compound, space group, system, functional, result
PtS, P42/mmc, -1.5% uniaxial strain along [001], r²SCAN, "energy relative to the unstrained cell 2.688 meV/atom; uniaxial stress, positive in tension -3.061 GPa"
ZnSiN2, R3m, under biaxial strain of +3% in the (11-20) plane, PBE, "energy relative to the unstrained cell 19.82 meV/atom; mean in-plane stress, positive in tension 9.148 GPa"
Ba2N, R-3m, "(0001) biaxial strain, ε_∥ = +2.4%, ε_⊥ = 0", MACE-MPA-0 (machine-learned potential), "energy relative to the unstrained cell 8.594 meV/atom; mean in-plane stress, positive in tension 1.540 GPa"
antifluorite Na2S, Fm-3m, -3% biaxial strain in the (110) plane, PW91, "energy relative to the unstrained cell 9.206 meV/atom; mean in-plane stress, positive in tension -1.947 GPa"
B1 NaCl, -, "+1.6% strain along [110], no Poisson relaxation", PET-OMat-S (machine-learned potential), "energy relative to the unstrained cell 0.739 meV/atom; uniaxial stress, positive in tension 0.620 GPa"
BN, Fmm2, under biaxial strain of -1.5% in the (010) plane, LDA, "energy relative to the unstrained cell 14.99 meV/atom; mean in-plane stress, positive in tension -18.30 GPa"
ordered Sc0.5In0.5N, P4/mmm, +5.4% [001]/[110] shear strain, PBE, energy relative to the unstrained cell 14.28 meV/atom; shear stress 6.895 GPa
antifluorite K2Te, -, under biaxial strain of -1% in the (001) plane, r²SCAN, "energy relative to the unstrained cell 0.797 meV/atom; mean in-plane stress, positive in tension -0.264 GPa"
Mg2Si, Fm-3m, -1.5% biaxial strain in the (001) plane, SevenNet-l3i5 (machine-learned potential), "energy relative to the unstrained cell 2.926 meV/atom; mean in-plane stress, positive in tension -1.478 GPa"
AlB2N2P, P3m1, under biaxial strain of -0.75% in the (0001) plane, r²SCAN, "energy relative to the unstrained cell 1.834 meV/atom; mean in-plane stress, positive in tension -3.800 GPa"
GaBAsSb, R3m, +0.8% biaxial strain in the (0001) plane, MACE-MPA-0 (machine-learned potential), "energy relative to the unstrained cell 1.235 meV/atom; mean in-plane stress, positive in tension 1.163 GPa"
ZB InP, -, under biaxial strain of -2% in the (110) plane, vdW-DF-cx, "energy relative to the unstrained cell 8.165 meV/atom; mean in-plane stress, positive in tension -2.524 GPa"
Zn2SSe, P-4m2, +4.5% biaxial strain in the (001) plane, LDA, "energy relative to the unstrained cell 21.69 meV/atom; mean in-plane stress, positive in tension 3.685 GPa"
2H-MoSSe, -, "(0001) biaxial strain, ε_∥ = +2%, ε_⊥ = 0", PET-MAD-S 1.6+D3(BJ) (machine-learned potential), "energy relative to the unstrained cell 10.28 meV/atom; mean in-plane stress, positive in tension 4.043 GPa"
Be2C, Fm-3m, under biaxial strain of +3% in the (001) plane, PBEsol, "energy relative to the unstrained cell 21.08 meV/atom; mean in-plane stress, positive in tension 15.94 GPa"
Ag, Fm-3m, under biaxial strain of +0.75% in the (001) plane, EAM (force field), "energy relative to the unstrained cell 0.520 meV/atom; mean in-plane stress, positive in tension 0.631 GPa"
MgZnO2, P-6m2, +1% uniaxial strain along [1-100], PET-OMat-S (machine-learned potential), "energy relative to the unstrained cell 0.384 meV/atom; uniaxial stress, positive in tension 1.046 GPa"
face-centered cubic Au, -, under biaxial strain of +1% in the (001) plane, PET-OMat-S (machine-learned potential), "energy relative to the unstrained cell -0.152 meV/atom; mean in-plane stress, positive in tension -0.070 GPa"
H-phase Ti2AlN, -, "(0001) biaxial strain, ε_∥ = +2.4%, ε_⊥ = 0", PET-OMAD-S (machine-learned potential), "energy relative to the unstrained cell 15.02 meV/atom; mean in-plane stress, positive in tension 7.492 GPa"
zinc-blende ZnSe, F-43m, "-2.4% uniaxial strain along [001], other dimensions held", rev-vdW-DF2, "energy relative to the unstrained cell 3.412 meV/atom; uniaxial stress, positive in tension -1.969 GPa"
B1 CaS, -, "(111) biaxial strain, ε_∥ = +1.6%, ε_⊥ = 0", r²SCAN, "energy relative to the unstrained cell 4.962 meV/atom; mean in-plane stress, positive in tension 2.183 GPa"
zinc-blende CdTe, F-43m, +1% biaxial strain in the (001) plane, PBE, "energy relative to the unstrained cell 0.858 meV/atom; mean in-plane stress, positive in tension 0.372 GPa"
α-quartz SiO2, P3121, +0.5% biaxial strain in the (0001) plane, PBEsol, "energy relative to the unstrained cell -0.025 meV/atom; mean in-plane stress, positive in tension 0.382 GPa"
zincblende ZnO, -, [111] axis strained uniaxially by -4.5%, MACE-MPA-0+D3(BJ) (machine-learned potential), "energy relative to the unstrained cell 12.78 meV/atom; uniaxial stress, positive in tension -6.902 GPa"
alpha-Sn, Fd-3m, "(001) biaxial strain, ε_∥ = +3%, ε_⊥ = 0", GFN1-xTB (tight binding), "energy relative to the unstrained cell 22.98 meV/atom; mean in-plane stress, positive in tension 3.359 GPa"
NaTlO2, R-3m, under biaxial strain of -1% in the (0001) plane, PBEsol+D3(BJ), "energy relative to the unstrained cell 1.740 meV/atom; mean in-plane stress, positive in tension -2.160 GPa"
ordered Si0.5Ge0.5, P-6m2, under biaxial strain of -1.2% in the (10-10) plane, SevenNet-l3i5 (machine-learned potential), "energy relative to the unstrained cell 2.710 meV/atom; mean in-plane stress, positive in tension -1.663 GPa"
L12 TiPd3, -, [001] axis strained uniaxially by -0.8%, MEAM (force field), "energy relative to the unstrained cell 0.210 meV/atom; uniaxial stress, positive in tension -0.554 GPa"
BaAlGeH, P3m1, [0001] axis strained uniaxially by +0.8%, PBE, "energy relative to the unstrained cell 0.200 meV/atom; uniaxial stress, positive in tension 0.434 GPa"
ordered In0.5Ga0.5N, R-3m, "+3% strain along [0001], no Poisson relaxation", PBEsol, "energy relative to the unstrained cell 11.69 meV/atom; uniaxial stress, positive in tension 11.96 GPa"
BeCdSSe, P3m1, under biaxial strain of -1.2% in the (0001) plane, PBEsol+D3(BJ), "energy relative to the unstrained cell 2.239 meV/atom; mean in-plane stress, positive in tension -1.404 GPa"
SrAlSiH, P3m1, "(0001) biaxial strain, ε_∥ = -2.25%, ε_⊥ = 0", PBE, "energy relative to the unstrained cell 11.70 meV/atom; mean in-plane stress, positive in tension -4.559 GPa"